DFT results

Q: What does rev-vdW-DF2 give for monoclinic AlB2N3 (space group Cm) (at 4.5 GPa)?
A: The me* is 0.81 m_0.